crystal & system & functional & remark & E$_{seg}$ vs. substitutional solute in bulk Cu (E$_{seg}$ < 0: segregation favored) [eV] \\
\hline
Mn impurity at the fcc-Cu Σ13(510)[001] STGB & solute at the Cu site with the most free volume, 1 atom per 0.98 nm² & r²SCAN & this method missed its lab check & -0.60 \\